Simulation summary

Bi1 Lu5 Pd2 in I4/mcm; r²SCAN+rVV10; elongation of the equilibrium crystal habit: 1; equilibrium morphology flatness: 1.15; surface area fraction of the dominant form on the equilibrium crystal shape: 17 %; Wulff-averaged surface energy: 1.33 J/m²; formation energy ΔEf for a 5 nm crystallite: -0.489 eV per atom; degree of sphericity of the equilibrium crystal habit: 0.97
Ca1 Fe1 La1 O6 Sn1 in Pc; r²SCAN+U; bulk elastic modulus: 171 GPa
β-zinc pyrovanadate in C2/m; DFT-PBEsol; Wulff-averaged surface energy: 0.47 J/m²; surface area fraction of the dominant form on the equilibrium crystal shape: 38 %; equilibrium morphology flatness: 1.02; elongation of the equilibrium crystal habit: 1.21; degree of sphericity of the equilibrium crystal habit: 0.90; formation energy ΔEf for a 5 nm crystallite: -2.005 eV per atom
Fe4 Nb4 Si7 in I4/mmm; DFT-r2SCAN; E_f: -0.53 eV per atom
Ca7Sb3O2 in I4/mmm; r²SCAN+rVV10; bulk elastic modulus: 56 GPa
Ca3 Cd8 Pt4 in Fm-3m; DFT-r2SCAN; ΔE for the lowest-energy site swap of two unlike atoms: 0.55 eV
C4 N5 Rb1 in P2_1/c; DFT-r2SCAN; bulk elastic modulus: 13 GPa
Zr7Rh3 in P63mc; DFT-r2SCAN; total magnetic moment per atom: 0.00 μB/atom
Mg1 Tc2 Zr3 in Fd-3m; r²SCAN, with faces that a learned potential relaxed and DFT didn't; 5 nm particle formation energy from slabs optimized with a machine learning potential rather than DFT: 0.211 eV per atom
Hg1 Mn2 Ti3 in P4/mmm; DFT-r2SCAN; maximum local moment m_max: 2.89 μB; magnetization: 0.00 T; absolute spin polarisation at the Fermi level: 0.00 %; energy of the lowest non-ferromagnetic order relative to the ferromagnetic state: -43 meV per magnetic atom
alacranite (As8S9), point defect Si(As); the study of a defect (r²SCAN+rVV10, against HSE06's band edges); ΔEf of the defect at midgap under optimal growth conditions for its formation: 1.77 eV
Te2O3F2 in P-1; DFT-HSE06; calculated E_gap: 4.69 eV
Au1 Ca1 Mg1 in Pnma; DFT-r2SCAN; average volume per atom: 23.5 Å³/atom
Ag1 Cd1 In1 S3 in C222; r²SCAN+rVV10; average volume per atom: 24.5 Å³/atom
Pb1 Se4 Tb2 in P2/m; DFT-HSE06 (remark: 4f levels left out); calculated minimum direct band gap: 2.39 eV; calculated band gap including spin-orbit coupling: 1.98 eV
Ta8 Zn1 in I4/mmm; DFT-r2SCAN; average volume per atom: 17.6 Å³/atom